HSE06 on r2SCAN+rVV10 geometries predicts that a free-standing (001) slab of polar orthorhombic (Pca21) Hf0.5Zr0.5O2 with 6 cation layers (polarization along c, alternating Hf and Zr planes, 1 Cl⁻ adsorbed on the positive surface and as many H⁺ on the negative surface per 26 Å² cell) (remark: this method missed its lab check; sensitive to the arrangement of H; the k-mesh can miss a band edge) has an ionization energy from the bulk VBM at the positive polar surface of 7.91 eV and an IP (bulk VBM, P⁻ surface) of 7.46 eV.